Calculated properties

When Ca3Te2S(131) (#15) is calculated with r²SCAN+rVV10, the γ_surf is 0.5 J m⁻². We ran r²SCAN on the (10-1) surface of GePN3 (P21) and found that its γ_surf is 1.4 J m⁻². We ran r²SCAN on MnAlSi(001) (#107) (no spin) (remark: may be polar) and found that its γ_surf is 2.2 J m⁻². When AgHg2GaS4(001) (#121) is calculated with r²SCAN+rVV10, the γ_surf is 0.3 J m⁻². We ran r²SCAN on CdSnAsP(103) (#24) and found that its γ_surf is 0.7 J m⁻². We ran r²SCAN on LuHgIn(20-23) (#186) and found that its γ_surf is 1.1 J m⁻². When CaSbO2Cl(20-1) (#11) is calculated with r²SCAN+rVV10, the γ_surf is 0.5 J m⁻². When the (100) surface of Zr3Ir (I-42m) is calculated with r²SCAN, the γ_surf is 1.8 J m⁻². When YZnSn(10-12) (#194) is calculated with r²SCAN+rVV10, the γ_surf is 1.4 J m⁻². When high-temperature La2WO6(110) is calculated with r²SCAN, the γ_surf is 0.8 J m⁻². We ran r²SCAN on TaGeH(11-23) (#187) and found that its γ_surf is 2.0 J m⁻². We ran r²SCAN on RuAl3(111) (#136) (remark: may be polar) and found that its γ_surf is 1.7 J m⁻². When the (010) surface of La4GaTe3 (P2/c) is calculated with r²SCAN, the γ_surf is 0.7 J m⁻². We ran r²SCAN on Ta2GaSb3(111) (#115) and found that its γ_surf is 1.1 J m⁻². We ran r²SCAN+rVV10 on TlScMo2O8(0001) (#164) and found that its γ_surf is 0.3 J m⁻². We ran r²SCAN on KInTe2(110) (#140) and found that its γ_surf is 0.2 J m⁻². We ran r²SCAN+U on the (10-17) surface of ilmenite-type MgGeO3 (R-3) and found that its γ_surf is 1.3 J m⁻². We ran r²SCAN on ZrCoGa(20-21) (#189) and found that its γ_surf is 2.0 J m⁻². We ran GGA-PBEsol on the (110) surface of Zr5AuIn2 (P4/mmm) and found that its γ_surf is 1.6 J m⁻². We ran r²SCAN+rVV10 on the (001) surface of P4S3 (Pnma) and found that its γ_surf is 0.2 J m⁻². We ran r²SCAN+rVV10 on Ta5W4(301) (#139) and found that its γ_surf is 3.3 J m⁻². We ran GGA-PBEsol on Pr4N3(01-18) (#166) and found that its γ_surf is 0.9 J m⁻². When Sr6CdHf(BO3)6(01-12) (#148) is calculated with r²SCAN, the γ_surf is 1.0 J m⁻². When Ca2ZrO4(111) (#55) is calculated with r²SCAN, the γ_surf is 1.2 J m⁻².